Computed values

monoclinic HfO2 [P2_1/c], interstitial Cu neighboring substitutional Ca on the Hf site, charge 0, spin 1/2, about C1 symmetry, nucleus: Hf with 7 O at 2.00 to 2.27 Å, 3.74 Å from the atom with the most spin | r2SCAN on HSE06 geometries (remark: hardly checked against measurements for such a metal; the isotropic part lacks core polarization) | isotropic ¹⁷⁷Hf hyperfine coupling a 4.16 MHz | axial ¹⁷⁷Hf hyperfine coupling b (A∥ = a + 2b) 0.88 MHz
hexagonal La2O3 [P-3m1], Fe on La's site, net spin 4 μB at charge -1 and 3 μB at charge -2 | DFT (r2SCAN) (remark: it has rearranged away from the named sites; one vibration describes it poorly; such values missed their lab check) | Huang Rhys factor (charge -1, from the geometry of charge -2) 38 | effective phonon energy (charge -1, along the -1/-2 configuration coordinate) 39 meV | effective phonon energy (charge -2, along the -1/-2 configuration coordinate) 19 meV
C in place of Si at the coincidence-lattice heterointerface of C54 TiSi2(001) and Si-terminated 3C-SiC(111), one solute atom per 0.59 nm², matched at 3:7 surface cells, rotated by 10.7°, SiC strained by 1.6% and 1%, with a the shortest axis and c the longest | DFT (PBEsol) (remark: not checked against measurements; an idealized interface, with no sites tried inside the SiC; the solute relaxes over 1 Å off that site) | segregation energy from its most stable form, off the lattice sites beside an empty Si site, in bulk TiSi2 (negative if bound) (most stable site) -2.34 eV
amorphous mixed oxide of indium, gallium and zinc in the atomic proportions 10:1:1, nearest metal to an H on metal at an O vacancy holding two H (charge 0) | DFT (r2SCAN) (remark: such values missed their lab check, which had only other elements; a learned potential made the glass; some sites include a lasting rearrangement of the glass) | size of the quadrupole coupling C_Q of ¹¹⁵In (mean over 10 sites where that is In) 212 MHz | size of the quadrupole coupling C_Q of ¹¹⁵In (lowest of 10 sites where that is In) 77 MHz | size of the quadrupole coupling C_Q of ¹¹⁵In (highest of 10 sites where that is In) 395 MHz | scatter (1σ) of the size of the quadrupole coupling C_Q of ¹¹⁵In (over 10 sites where that is In) 97 MHz | size of the quadrupole coupling C_Q of ¹¹⁵In (mean over the 3 sites where it's bonded to 4 O and 1 H) 282 MHz | size of the quadrupole coupling C_Q of ¹¹⁵In (mean over the 5 sites where it's bonded to 5 O and 1 H) 183 MHz
hafnon (HfSiO4), substitutional Ti on the Hf site neighboring substitutional N on the O site, charge +1, atom: O with 1 N at 1.51 Å, 1 Si at 1.73 Å and 1 Ti at 2.05 Å, 1.5 Å from the defect | HSE06 ΔSCF on r2SCAN geometries (remark: such values missed their lab check) | core-level O 1s binding-energy shift (relative to the perfect crystal) 2.62 eV
(10-10) surface of β-Si3N4 bearing 4.5 NH2 and 4.5 NH per square nanometer, band of the wag of NH2 bonded to Si (the higher in wavenumber of 2 such; one mode per cell) at the reacting site after the step N-H* + HfCl4 → N-HfCl3* + HCl, 1.3 nm² cell | DFT (PBEsol) (remark: such values missed their lab check in r2SCAN+rVV10; the product may have lower forms) | harmonic wavenumber 763 cm-1
Ru(acac)2(CO)2 adsorbed on Al-terminated RuAl(100) precovered with 4.3 C2H5 per nm², 1.61 nm² cell, acac: acetylacetonate | RPBE//rev-vdW-DF2 (remark: the same calculation in rev-vdW-DF2 missed its lab check on clean surfaces; it binds differently on the clean surface) | change in adsorption energy from the clean surface (positive if weaker) 5.03 eV
GaN(0001), with OH on three in four of the top Ga atoms and H2O on the rest, Mo atom (in F6Mo; bonded to 6 F, and to O of the surface) of reacted MoF6 (turned into F6MoO (with O from the slab, on Ga)), coverage 0.95 per nm² | HSE06 ΔSCF on r2SCAN+rVV10 geometries (remark: its lab check passed, but had no case like this; the slab has an unscreened polarization field; the surface is metastable, as it has a lower form; the slab's own field lowers the top's lines by roughly 0.2 eV against the substrate's; its calibration, in a metal, may not carry over; other products may be lower; less sure, as electrons probably drifted into a level that the hole pulls down; functionals disagree widely; less sure for a transition metal in a compound) | core-level Mo 3d5/2 binding energy (from the vacuum level of the adsorbate-free surface, calibrated to one measured line) 240.30 eV
an O vacancy with added 2 H near the interface of orthorhombic Hf0.5Zr0.5O2(100) on amorphous SiO2, 5.7 Å into the amorphous SiO2 from interface 1 | hybrid DFT (HSE06) (remark: one site in one model) | net spin moment (charge state +1) 1 μB | largest Hirshfeld spin of one atom, on Si (charge state +1) 0.57 μB
Si2H6* dissociation to 2 SiH3* on Mo3Si(110) (Si-terminated) with a preadsorbed N(CH3)2 coverage of 3.7 nm⁻², 1.35 nm² cell | rev-vdW-DF2 (remark: not checked against measurements; the layer rearranges into a higher form than its reference, and a lower one may exist; an adsorbate has partly split; an adsorbed state may be short-lived; the search may have missed a lower arrangement of the layer) | reaction energy (each species adsorbed separately) 0.12 eV
Σ3 (22-1)/(001)[1-10] asymmetric tilt grain boundary in fcc Cu, pulled along its normal at 0 K with the lateral lattice held, 42-site bicrystal 2.5 Å across at its narrowest with boundaries 13 Å apart | DFT (PBEsol) (remark: not checked against measurements; too small to tell from the scatter between runs) | change in the ideal tensile strength from the weaker perfect grain's (that being pulled the same way in its smallest cell) -6.2 %
amorphous In-Zn oxide (In:Zn = 1:3), O atom (bonded to 2 In and 2 Zn; 3.70 Å from the defect) at an O vacancy (charge 0; the missing O was bonded to 2 In and 1 Zn; nearest metals In at 2.0 Å, In at 2.1 Å, Zn at 2.6 Å, Zn at 2.8 Å and Zn at 3.4 Å) | DFT (r2SCAN) (remark: such values missed their lab check; a learned potential made the glass; it may ionize in a larger cell) | quadrupole coupling C_Q of ¹⁷O 1.55 MHz | field-gradient asymmetry η 0.39
amorphous ternary oxide containing gallium and zinc in a mole ratio of 1 to 1, O atom (of a hydroxyl; neighbours Ga at 1.86 Å (which has 4 O), Zn at 1.95 Å (4 O); H at 0.973 Å; 0.97 Å from the defect) at interstitial H (charge +1; as a hydroxyl; nearest metals Ga at 2.4 Å, Zn at 2.6 Å, Zn at 2.9 Å, Ga at 3.2 Å and Zn at 3.2 Å) | HSE06 ΔSCF on r2SCAN geometries (remark: a learned potential made the glass; includes a lasting rearrangement of the glass; without the cell's charged background, about 0.2 eV higher per unit of positive charge) | core-level O 1s binding-energy shift (relative to its element's mean in the defect-free film) 1.83 eV
polar orthorhombic (Pca21) Hf0.5Zr0.5O2 with La on 9.38% of the cation sites and V on 9.38% of the cation sites, stress-free, one quasi-random Hf13Zr13La3V3O64 cell | r2SCAN+rVV10 (remark: the polar phase is strongly distorted) | mean static permittivity (at fixed strain) 31.7 | static permittivity along the long axis a (at fixed strain) 22.8 | static permittivity along b (at fixed strain) 32.0 | static permittivity along the polar axis c (at fixed strain) 40.3
wurtzite AlN co-doped with Mg (37.5% of cation sites) and W (12.5% of cation sites), stress-free, one quasi-random Al24Mg18W6N48 cell, uniform polarization reversal through the layered hexagonal structure | DFT (r2SCAN) (remark: not checked against measurements; an electronic state is unsure; a structure wasn't relaxed in its final electronic state; a structure has almost no gap, so the k-mesh may be too coarse; sensitive to the k-mesh or electronic state) | switching barrier 48.1 meV per formula unit | energy of the reversed state relative to the start, with the dopants left in place 28.8 meV per formula unit
cubic Y2O3, O vacancy neighboring substitutional Si on the Y site, charge +2, spin 1/2, on the Y site with 6 O at a mean 2.28 Å, about C1 symmetry, nucleus: Y with 5 O at 2.19 to 2.46 Å, with the most spin | PBEsol on HSE06 geometries (remark: hardly checked against measurements for such a metal; the orbital term is left out, and may be large; the isotropic part lacks core polarization) | isotropic ⁸⁹Y hyperfine coupling a -84.5 MHz | axial ⁸⁹Y hyperfine coupling b (A∥ = a + 2b) -5.47 MHz